Crystal & Space group & Case & Functional & Remark & Formation energy [eV] \\
\hline
HfNbTi3C5 & R3m & neutral Ti-on-Nb antisite, 40-atom cell, from the pure elements & SG4 & doubtful: it includes the strain energy of another functional's geometry & -0.38 \\
Y2GaSi2 & P4/mbm & neutral vacancy on the Ga sublattice, 30-atom supercell, elemental reference states & r2SCAN+SOC & doubtful: it includes the strain energy of another functional's geometry & 1.02 \\
Ru5Pt3 & Cmm2 & neutral Pt-on-Ru antisite (next to 5 Pt and 7 Ru), 32-atom cell, Ru-rich & DFT-r2SCAN & - & -0.26 \\
CaTl3 & Pm-3m & neutral B interstitial, 32-atom cell, Ca-rich & DFT-HSE06 & doubtful: it includes the strain energy of another functional's geometry & 2.53 \\
Al4AsSb3 & P3m1 & neutral Sb-on-As antisite, 72-atom supercell, elemental reference states & DFT-HSE06 & doubtful: it includes the strain energy of another functional's geometry & 0.43 \\
RaCuB2O5 & C2 & neutral Cu self-interstitial, 27-atom supercell, elemental reference states & DFT-r2SCAN & - & 1.78 \\
Cd2Zn4SeTe5 & P3m1 & neutral Cd self-interstitial, 36-atom supercell, elemental reference states & DFT-HSE06 & doubtful: it includes the strain energy of another functional's geometry & 2.78 \\
W3Mo5 & P4mm & neutral H interstitial, 32-atom cell, W-rich & DFT-r2SCAN & - & 0.66 \\
BaAuGa & P213 & neutral Ba vacancy, 24-atom cell, from the pure elements & DFT-PBEsol & - & 2.76 \\
In4Ga2As3Sb3 & P3m1 & neutral Sb interstitial, 36-atom cell, from the pure elements & mBEEF & doubtful: it includes the strain energy of another functional's geometry & 1.89 \\
LMP & Cmcm & neutral vacancy on the O sublattice (3-fold site), 28-atom supercell, elemental reference states & vdW-DF2 & not the ground state; doubtful: it includes the strain energy of another functional's geometry & 4.22 \\
MgZrPtPd & F-43m & neutral Pt-on-Zr antisite, 32-atom supercell, elemental reference states & DFT-HSE06 & doubtful: it includes the strain energy of another functional's geometry & 1.21 \\
MoPt9In2 & P4/mmm & neutral vacancy on the Pt sublattice (site 2 of 4), 24-atom supercell, elemental reference states & DFT-HSE06 & doubtful: it includes the strain energy of another functional's geometry & 1.00 \\
Mo2GaB & P63/mmc & neutral vacancy on the Mo sublattice, 32-atom supercell, elemental reference states & DFT-PBEsol & - & 2.46 \\
Hf3S2SeTe3 & Cm & neutral vacancy on the Hf sublattice (next to 3 S, 2 Se and 1 Te), 27-atom supercell, elemental reference states & PET-OMAD-S (machine-learned potential) & doubtful: it includes the strain energy of another functional's geometry & 5.22 \\
KCdN3O6 & R3 & neutral N vacancy, 33-atom cell, from the pure elements & DFT (LDA) & doubtful: it includes the strain energy of another functional's geometry & 2.05 \\
Cd2ZnSSe2 & Pm & neutral vacancy on the Cd sublattice (site 1 of 4), 48-atom supercell, elemental reference states & r2SCAN+D3(BJ)-ATM & doubtful: it includes the strain energy of another functional's geometry & 3.77 \\
HfZrNbS6 & - & neutral Nb-on-Zr antisite in a sheet, 36-atom supercell, elemental reference states & SG4 & doubtful: it includes the strain energy of another functional's geometry & 1.58 \\
MnFePt2Ni4 & Pmm2 & neutral vacancy on the Ni sublattice (site 4 of 4), 32-atom supercell, elemental reference states & rMS-RPBEl & doubtful: it includes the strain energy of another functional's geometry & 2.05 \\
CrNi14Ga & P4/mmm & neutral Ga-on-Ni antisite (site 3 of 5), 32-atom cell, from the pure elements & DFT-r2SCAN & - & -0.92 \\
Sn3PtS4Se4 & Pm & neutral interstitial O, 24-atom supercell, elemental reference states & rVV10 & - & -1.14 \\
MgZn6Te7 & R3m & neutral Te-on-Zn antisite (site 6 of 6), 42-atom cell, from the pure elements & DFT-HSE06 & doubtful: it includes the strain energy of another functional's geometry & 3.27 \\
YAgS2 & P3m1 & neutral S-on-Ag antisite, 36-atom supercell, elemental reference states & DFT-r2SCAN & doubtful: a label or description may not fit the structure that was computed & 1.78 \\
Zn8SeTe7 & Cm & neutral interstitial F, 32-atom supercell, elemental reference states & r2SCAN+SOC & doubtful: it includes the strain energy of another functional's geometry & -2.00 \\
Ta2NbRh2Co7 & P4mm & neutral Ta-on-Nb antisite, 48-atom supercell, elemental reference states & MACE-MPA-0 (machine-learned potential) & - & -0.33 \\
MgLaGa2Al & I-4m2 & neutral La-on-Mg antisite, 25-atom cell, from the pure elements & r2SCAN+SOC & doubtful: it includes the strain energy of another functional's geometry & 1.44 \\
Fe3Pd13 & Amm2 & neutral Pd vacancy (site 5 of 7), 32-atom cell, Pd-rich & SevenNet-0 (machine-learned potential) & - & 1.38 \\
GaAlS3 & R32 & neutral Al self-interstitial, 70-atom supercell, elemental reference states & r2SCAN+D3(BJ) & doubtful: it includes the strain energy of another functional's geometry & 1.49 \\
TaMoReS6 & - & neutral Mo-on-S antisite (next to 1 Re and 2 Ta) in a sheet, 27-atom supercell, elemental reference states & r2SCAN+rVV10 & doubtful: it includes the strain energy of another functional's geometry & 5.66 \\
Pt3Ag2 & R-3m & neutral vacancy on the Pt sublattice (next to 6 Ag and 6 Pt), Pt-rich limit, 35-atom supercell & r2SCAN+D3(BJ)+SOC & doubtful: it includes the strain energy of another functional's geometry & 1.94 \\
Sc3HfAl8 & P3m1 & neutral vacancy on the Sc sublattice (next to 12 Al, 1 Hf and 3 Sc), 36-atom supercell, elemental reference states & SevenNet-0 (machine-learned potential) & - & 2.58 \\
Ti5P3 & P63/mcm & neutral vacancy on the Ti sublattice (8-fold site), P-rich limit, 32-atom supercell & DFT-r2SCAN & - & -0.36 \\